{"compound": "Nb3Ti7 (100) surface", "space_group": "C2/m, #12", "system": "13.0 Å film", "method": "GGA-PBEsol", "⟨dNN⟩ [Å]": 2.641, "slab thickness d between the centres of the outermost atoms [Å]": 11.28, "separation of the closest pair of atoms [Å]": 2.530}
{"compound": "MoO4Zn", "space_group": "C2/c, #15", "system": "2D form, 1 layer", "method": "HISS", "electron affinity χ [eV]": 4.31}
{"compound": "AuCo2S4", "space_group": "I4_1/amd, #141", "method": "GGA-PBEsol", "lattice constant a [Å]": 6.759, "cell length c [Å]": 9.561}
{"compound": "Al8As3PSb4", "space_group": "R3m, #160", "method": "PET-OMat-S+D3(BJ) (machine-learned potential)", "B0 [GPa]": 63}
{"compound": "AlAs3Ga5N3 (10-10) surface", "space_group": "P31m, #157", "system": "5.3 Å film", "method": "HISS", "remark": "doubtful: this k-mesh is coarse for a metal", "ionisation energy [eV]": 5.72}
{"compound": "monoclinic V6C5", "space_group": "C2/m", "method": "GGA-PBEsol", "density of electronic states g(E) within roughly 0.4 eV on either side of the Fermi level [states/eV per atom]": 0.466}
{"compound": "chalcopyrite CuGaSe2", "observed": "band gap 1.67 eV (chalcopyrite, direct)", "method": "rSCAN", "theoretical VBM–CBM gap [eV]": 0.51}
{"compound": "AgGaLa6 (100) surface", "space_group": "I4/mmm, #139", "system": "10.6 Å film", "method": "r²SCAN", "workfunction [eV]": 2.84}
{"compound": "Pb4SSe4Sn", "space_group": "I4/m, #87", "method": "HSE", "atomic volume [Å³/atom]": 28.4}
{"compound": "Nb4Pd3Pt9", "space_group": "Cm, #8", "method": "optB88-vdW", "density of electronic states g(E) within roughly 0.4 eV on either side of the Fermi level [states/eV per atom]": 0.584}
{"compound": "GeHfTa (101) surface", "space_group": "P4/nmm, #129", "system": "10.2 Å film", "method": "HISS+SOC", "workfunction [eV]": 3.52}
{"compound": "Au3Bi2F18Sb", "space_group": "Immm, #71", "method": "r²SCAN", "remark": "doubtful: it includes the strain energy of another functional's geometry", "mixing energy relative to SbAuF6 and BiAuF6 in the Fm-3m structure [meV atom⁻¹]": -45.78}
{"compound": "EuHg3", "system": "(0001) thin film, about 8 Å thick, with La for the outermost Eu", "method": "r²SCAN", "largest on-site spin moment [μ_B]": 6.996}
{"compound": "PtPdNi2SiGe3", "space_group": "Pm", "method": "r²SCAN", "ρ_calc [g/cm³]": 9.534, "⟨dNN⟩ [Å]": 2.371, "lattice constant a [Å]": 5.513, "lattice parameter b [Å]": 3.511, "cell length c [Å]": 5.983, "conventional unit cell angle β [°]": 90.37}
{"compound": "α-ILiO3 (10-10) surface", "system": "18.7 Å film", "method": "GGA-PBEsol", "electron affinity χ [eV]": 3.00}
{"compound": "AgPd8Zn2 (100) surface", "space_group": "C2/m, #12", "system": "13.1 Å film", "method": "DFT-LDA", "density of electronic states g(E) within roughly 0.2 eV on either side of the Fermi level [states/eV per atom]": 0.836}
{"compound": "C2TaV", "space_group": "P4mm, #99", "system": "neutral Ta-on-vanadium antisite defect (Ta_V) (site 3 of 3), 48-atom cell, from the pure elements", "method": "r²SCAN", "E_f [eV]": -0.36}
{"compound": "N3Sc2Y", "space_group": "P-3m1, #164", "system": "Hf on the Sc site (HfSc), 1 in 8", "method": "SevenNet-0 (machine-learned potential)", "substitutional energy [eV]": -0.27}
{"compound": "Pt4Ni4Ge5Si3", "space_group": "Cm", "system": "neutral Ge vacancy (site 3 of 4), 32-atom cell", "method": "r2SCAN+rVV10", "density of electronic states g(E) within roughly 0.4 eV on either side of the Fermi level [states/eV per atom]": 0.316}
{"compound": "AgMnPd14", "space_group": "P4/mmm, #123", "method": "MS-PBEl", "density of electronic states g(E) within roughly 0.4 eV on either side of the Fermi level [states/eV per atom]": 1.228, "spin polarisation of the electronic states near the Fermi level [%]": -8.34, "largest on-site spin moment [μ_B]": 4.157}
{"compound": "C2GaNb4P (11-20) surface", "space_group": "P-6m2, #187", "system": "4.8 Å film", "method": "optB88-vdW", "remark": "doubtful: it includes the strain energy of another functional's geometry", "surface energy γ [J m⁻²]": 2.58}
{"compound": "Al8CuTi2W", "space_group": "Amm2, #38", "method": "GGA-PBEsol", "density of electronic states g(E) within roughly 0.4 eV on either side of the Fermi level [states/eV per atom]": 0.446}
{"compound": "Mg2Ga", "space_group": "P-62m", "system": "(10-10) surface, 4.7 Å film", "method": "vdW-DF2", "remark": "doubtful", "workfunction [eV]": 4.25}
{"compound": "InGaAl2P4", "space_group": "I-42m", "system": "(100) surface, 5.6 Å film", "method": "HSE12", "electron affinity χ [eV]": 3.88}
{"compound": "AuIn2", "space_group": "Fm-3m, #225", "method": "r2SCAN+D3(BJ)", "density of electronic states g(E) within roughly 0.4 eV on either side of the Fermi level [states/eV per atom]": 0.327}
{"compound": "Cl6KMn2Rb", "space_group": "Cmmm, #65", "method": "evGW0@r2SCAN", "theoretical VBM–CBM gap [eV]": 4.68}
{"compound": "MoN3Y", "space_group": "P2_1/m, #11", "method": "r2SCAN0", "theoretical VBM–CBM gap [eV]": 3.20}
{"compound": "Ni5Sn", "space_group": "Cmmm", "method": "MACE-MPA-0 (machine-learned potential)", "lowest zone-center optical phonon frequency (negative if imaginary) [1/cm]": 121.8}
{"compound": "Cu6Pt5Zn", "space_group": "Immm, #71", "system": "neutral Pt vacancy (VPt) (site 2 of 3), 36-atom cell", "method": "SOGGA", "remark": "doubtful: the average over energy may be far from the value at the Fermi level itself, and can even change the other way", "density of electronic states g(E) within roughly 0.4 eV on either side of the Fermi level [states/eV per atom]": 0.645}
{"compound": "Sc2RuZn2", "space_group": "I4/mmm", "system": "(101) surface, 9.4 Å film", "method": "GGA-PBEsol", "remark": "doubtful", "density of electronic states g(E) within roughly 0.2 eV on either side of the Fermi level [states/eV per atom]": 0.402}
{"compound": "Hg3Te5Zn2", "space_group": "C2, #5", "method": "GGA-PBEsol", "Hill shear modulus [GPa]": 17.35, "VRH Young's modulus [GPa]": 46.11, "isotropic Poisson ratio (VRH)": 0.329, "longitudinal acoustic velocity (polycrystalline average) [km s⁻¹]": 3.074, "vt (polycrystal) [km s⁻¹]": 1.553, "Debye characteristic temperature from elastic data [K]": 163.9}
{"compound": "HfIrCoAl", "space_group": "F-43m", "system": "(110) surface, 6.5 Å film", "method": "vdW-DF-cx", "net magnetization [Bohr magnetons per atom]": 0.00}